DFT results

Ru(0001) with one fcc-bound H atom per top-layer Ru atom, C atom (in C8H23N2Si; bonded to 2 H, N and C; C-N 1.50 Å, C-C 1.51 Å; one of 2 alike) of reacted SiH2(NEt2)2 (turned into C8H23N2Si (with H from the slab, on Ru)), surface coverage 0.63 nm⁻² by PBEsol ΔSCF on r²SCAN+rVV10 geometries (remark: its lab check passed, but had no case like this; other products may be lower) => E_B(C 1s) (E_F = 0, calibrated to one experimental line) 286.55 eV
bare (-111) surface of monoclinic HfO2, C atom (in C6H4N3; bonded to N and 2 C; one of 2 alike) of reacted benzotriazole (split into C6H4N3 (on Hf) and H (on O)), surface coverage 0.76 nm⁻² by HSE06 ΔSCF on r²SCAN+rVV10 geometries (remark: its lab check passed, but had no case like this; other products may be lower) => C 1s core-level binding energy (CLBE, from the surface's pre-adsorption vacuum level, aligned to one measured peak) 290.31 eV
clean AlN(10-10), C atom (in C12H10Co2O6; bonded to H, 2 C and 2 Co) of reacted dicobalt hexacarbonyl tert-butylacetylene (rearranged), surface coverage 0.59 nm⁻² by r²SCAN ΔSCF on r²SCAN+rVV10 geometries (remark: its lab check passed, but had no case like this; other products may be lower; less sure, as electrons probably drifted into a level that the hole pulls down) => C 1s core-level binding energy (CLBE, from the surface's pre-adsorption vacuum level, aligned to one measured peak) 290.31 eV
bare (-111) surface of monoclinic ZrO2, C atom (bonded to 3 H and N; one of 6 alike) of intact adsorbed ZrCp(NMe2)3, surface coverage 0.75 nm⁻² by PBEsol ΔSCF on r²SCAN+rVV10 geometries (remark: its lab check passed, but had no case like this) => C 1s core-level binding energy (CLBE, from the surface's pre-adsorption vacuum level, aligned to one measured peak) 290.55 eV
β-Si3N4(0001) with 6.0 OH and 6.0 NH per nm², C atom (in C12H33N4Zr; bonded to 3 H and C; C-C 1.53 Å; one of 3 alike) of reacted Zr(NEtMe)4 (turned into C12H33N4Zr (with H from the slab, on O)), coverage 0.67 per nm² by HSE06 ΔSCF on r²SCAN+rVV10 geometries (remark: its lab check passed, but had no case like this; the surface is metastable, as it has a lower form; other products may be lower) => C 1s core-level binding energy (CLBE, from the surface's pre-adsorption vacuum level, aligned to one measured peak) 290.02 eV
clean In2O3(111) (bixbyite, space group Ia-3), C atom (bonded to H and 2 C; one of 3 alike) of intact adsorbed pyridine, surface coverage 0.56 nm⁻² by HSE06 ΔSCF on r²SCAN+rVV10 geometries => C 1s core-level binding energy (CLBE, from the surface's pre-adsorption vacuum level, aligned to one measured peak) 290.93 eV
hydroxylated (0001) surface of α-Al2O3 with a bridging OH density of 15.3 nm⁻², C atom (in C4H10O2Sb; bonded to 2 H, O and C; one of 2 alike) of the adsorbed product of the step O-H* + Sb(OEt)3 → O-Sb(OEt)2* + EtOH, surface coverage 0.73 nm⁻² by PBEsol ΔSCF on r²SCAN+rVV10 geometries (remark: its lab check passed, but had no case like this; the product may have lower forms; less sure, as electrons probably drifted into a level that the hole pulls down) => C 1s core-level binding energy (CLBE, from the surface's pre-adsorption vacuum level, aligned to one measured peak) 290.39 eV
hydroxylated (0001) slab of hexagonal La2O3 (OH coverage: 10.0 nm⁻²), C atom (in C7H12NOZr; bonded to 3 H and N; one of 2 alike) of the adsorbed product of the step O-Zr(C5H5)(NMe2)2* + H2O → O-Zr(C5H5)(NMe2)(OH)* + HNMe2 (earlier: ZrCp(NMe2)3 binds at O-H and loses NMe2 as HNMe2), surface coverage 0.83 nm⁻² by HSE06 ΔSCF on r²SCAN+rVV10 geometries (remark: its lab check passed, but had no case like this; one of several forms of this termination; the surface is metastable, as it has a lower form; the product may have lower forms; a little less sure, as it converged slowly) => C 1s core-level binding energy (CLBE, from the surface's pre-adsorption vacuum level, aligned to one measured peak) 289.18 eV
bare Al(111) surface, C atom (in C5H5; bonded to H and 2 C, and to Al of the surface) of the adsorbed product of the step RuCp2 → Ru(C5H5)* + C5H5*, surface coverage 0.91 nm⁻² by RPBE ΔSCF on r²SCAN+rVV10 geometries (remark: its lab check passed, but had no case like this; the product may have lower forms) => E_B(C 1s) (E_F = 0, calibrated to one experimental line) 284.23 eV
a-SiO2 with 2.1 OSiMe3/nm² and 2.1 OH/nm², surface C atom (bonded to 3 H, and to O of the adsorbate; 0.1 Å above the adsorbate-free surface's top heavy atom) beside reacted atomic O (turned into CH3O (with CH3 from the slab, on Si)), surface coverage 0.69 nm⁻² by PBEsol ΔSCF on r²SCAN+rVV10 geometries (remark: its lab check passed, but had no case like this; one small patch, and a learned potential made the glass; the surface is metastable, as it has a lower form; other products may be lower) => C 1s core-level binding energy (CLBE, from the surface's pre-adsorption vacuum level, aligned to one measured peak) 291.18 eV
bare Ir(111) surface, C atom (bonded to 3 H and C; one of 3 alike) of intact adsorbed tBuOH, surface coverage 0.98 nm⁻² by RPBE ΔSCF on r²SCAN+rVV10 geometries (remark: its lab check passed, but had no case like this) => E_B(C 1s) (E_F = 0, calibrated to one experimental line) 284.33 eV
bare Pnma-NiSi(010) (shortest cell edge along b), C atom (bonded to H and 2 C) of intact adsorbed Ru(EtCp)2, surface coverage 0.44 nm⁻² by r²SCAN ΔSCF on r²SCAN+rVV10 geometries (remark: its lab check passed, but had no case like this; the thin slab distorts; the surface is metastable, as it has a lower form; partly dissociated, with a bond stretched by over 18%) => E_B(C 1s) (E_F = 0, calibrated to one experimental line) 283.99 eV
clean TiN(100), C atom (in CO; bonded to O, and to Ti of the surface) of the adsorbed product of the step CCTBA → CO* + C11H10Co2O5* (CCTBA dissociates at its Co-C bond), surface coverage 0.86 nm⁻² by PBEsol ΔSCF on r²SCAN+rVV10 geometries (remark: its lab check passed, but had no case like this; the product may have lower forms) => E_B(C 1s) (E_F = 0, calibrated to one experimental line) 285.97 eV
clean (100) facet of the cubic polymorph of TaN (distorted structure), C atom (bonded to 3 H and Al, and to Ta of the surface) of intact adsorbed AlMe2Cl, surface coverage 0.65 nm⁻² by RPBE ΔSCF on r²SCAN+rVV10 geometries (remark: its lab check passed, but had no case like this; the thin slab distorts; the surface is metastable, as it has a lower form; the slab is probably too thin, so it may be 0.4 eV off) => E_B(C 1s) (E_F = 0, calibrated to one experimental line) 284.63 eV